DFT results

Au2HfAl (space group Fm-3m) by optB86b-vdW → energy of formation -0.5 eV per atom